Simulation summary

When AuSbTe2 (R-3m) is calculated with r2SCAN+rVV10, the bulk modulus is 72 GPa. We ran r²SCAN on Y2MnZnC (No. 123) and found that its largest on-site spin moment (sphere-integrated) is 2.94 μB. We ran r2SCAN+rVV10 on KHoS2 (R-3m) and found that its modulus of rigidity is 33.4 GPa, its Young's modulus of elasticity is 82.2 GPa, its Poisson's coefficient ν is 0.23, its ρ is 4.43 g cm⁻³, its incompressibility K is 50.8 GPa and its universal anisotropy is 0.53. When BaCaGa2Al2 (No. 164) is calculated with r²SCAN, the wavelength of the dip in R(λ) is 550 nm and the R at the reflectance dip is 31 %. We ran r²SCAN on Ca2CuIn3 (No. 8) (remark: metallic, and in good metals electrons carry most of the heat) and found that its ratio of bulk modulus to shear modulus is 1.73, its compressional wave velocity is 4.01 km s⁻¹, its shear-wave speed cs is 2.29 km s⁻¹, its average speed of sound is 2.55 km s⁻¹, its Debye temperature θD is 260 K and its minimum lattice contribution to the thermal conductivity is 0.56 W/m·K. When Fr3Mn2Cl8 (No. 12) is calculated with r2SCAN+U+rVV10, the EFG Vzz (Mn) is -1.49 ×10²¹ V/m², the asymmetry parameter of the electric field gradient at Mn is 0.71, the Mn quadrupolar coupling constant CQ (absolute value) is 11.9 MHz and the highest pure quadrupole resonance frequency of manganese is 3.31 MHz. When Chevrel phase MgMo6S8 is calculated with r²SCAN, the average volume per atom is 18.2 Å³/atom. We ran r²SCAN on ScNiGa2 (No. 63) and found that its resistivity–mean free path product along the worst axis is 21.1 ×10⁻¹⁶ Ω m². When LaPtCuGe2 (No. 119) is calculated with r²SCAN, the interband imaginary permittivity ε″ at 0.5 eV is 29, the interband imaginary permittivity ε″ at 0.75 eV is 24, the interband imaginary permittivity ε″ at 1 eV is 21, the interband imaginary permittivity ε″ at 1.25 eV is 13, the interband imaginary permittivity ε″ at 1.5 eV is 14 and the interband imaginary permittivity ε″ at 2 eV is 12. When Tl2ReBr2F4 (No. 12) is calculated with r2SCAN+rVV10 shifted to the HSE06 gap, the long-wavelength refractive index is 1.99, the clamped-ion dielectric permittivity ε(∞) is 3.95, the index of refraction at 589 nm is 2.04, the Δn(λ → ∞) is 0.228, the Δn(589 nm) is 0.262 and the Abbe value is 23. When Yb(CH3ON)2(HCO2)3 (C2) is calculated with r²SCAN, the modulus of rigidity is 16.3 GPa, the Young's modulus of elasticity is 43.1 GPa, the Poisson's coefficient ν is 0.32, the ρ is 2.73 g cm⁻³, the incompressibility K is 38.4 GPa and the universal anisotropy is 0.61. We ran r²SCAN on CaLaMg2Au4 (No. 123) and found that its Fermi-level density of states g(EF) in the presence of SOC is 0.50 per eV per atom. When Ca3ZnPu2N6 (No. 12) is calculated with r²SCAN, the Pu-projected spin moment magnitude from a calculation with spin-orbit coupling is 2.48 μB. We ran r²SCAN on CaFe2Ga (No. 51) and found that its Js is 0.75 T and its DOS spin polarization at EF is -27 %. When Sr2YPaN4 (No. 10) is calculated with r²SCAN, the average Bader volume of Sr is 17.3 Å^3, the average Bader volume of Y is 13.5 Å^3, the average Bader volume of Pa is 17.0 Å^3 and the average Bader volume of N is 16.9 Å^3. When TlBa2ReO6 (No. 148) is calculated with r2SCAN with spin–orbit coupling, the spin splitting ΔEVB is 0.00 meV, the k-linear spin-splitting coefficient of the valence band is 0.00 eV Å, the conduction-band spin splitting is 0.00 meV and the SOC-induced spin-splitting parameter α (conduction band) is 0.00 eV Å.